DFT results

At the rVV10 level, EuIrGe3 [I4mm] shows an energy of formation of -0.56 eV per atom.